First-principles data

## SbAsO₄ in P2₁/m, No. 11
r2SCAN+SOC results
spin-orbit-induced spin splitting in the valence band: 0.00 meV
valence-band spin-splitting coefficient α: 0.00 eV Å
CB spin splitting: 0.00 meV
conduction band spin splitting parameter α_c: 0.00 eV Å

## Na3P4 in R-3c
r2SCAN+SOC results
spin-orbit-induced spin splitting in the valence band: 0.00 meV
valence-band spin-splitting coefficient α: 0.00 eV Å
CB spin splitting: 0.00 meV
conduction band spin splitting parameter α_c: 0.00 eV Å

## distorted perovskite HfCaS₃
r2SCAN+SOC results
spin-orbit-induced spin splitting in the valence band: 0.00 meV
valence-band spin-splitting coefficient α: 0.00 eV Å
CB spin splitting: 0.00 meV
conduction band spin splitting parameter α_c: 0.00 eV Å

## Ba₄OF₆ in P6₃mc, No. 186
r2SCAN+SOC results
spin-orbit-induced spin splitting in the valence band: 0.00 meV
CB spin splitting: 0.00 meV

## CdGeO₃ ilmenite
r2SCAN+SOC results
spin-orbit-induced spin splitting in the valence band: 0.00 meV
valence-band spin-splitting coefficient α: 0.00 eV Å
CB spin splitting: 0.00 meV
conduction band spin splitting parameter α_c: 0.00 eV Å

## lanthanum copper zinc arsenide LaCuZnAs₂ in P3m1, No. 156
r2SCAN+SOC results
spin-orbit-induced spin splitting in the valence band: 0.00 meV
valence-band spin-splitting coefficient α: 0.06 eV Å
CB spin splitting: 0.00 meV

## barium tin telluride Ba₅Sn₂Te₂ in Cmce, No. 64
r2SCAN+SOC results
spin-orbit-induced spin splitting in the valence band: 0.00 meV
valence-band spin-splitting coefficient α: 0.00 eV Å
CB spin splitting: 0.00 meV
conduction band spin splitting parameter α_c: 0.00 eV Å

## KTeO₂Br in P2₁/m, No. 11
r2SCAN+SOC results
spin-orbit-induced spin splitting in the valence band: 0.00 meV
valence-band spin-splitting coefficient α: 0.00 eV Å
CB spin splitting: 0.00 meV
conduction band spin splitting parameter α_c: 0.00 eV Å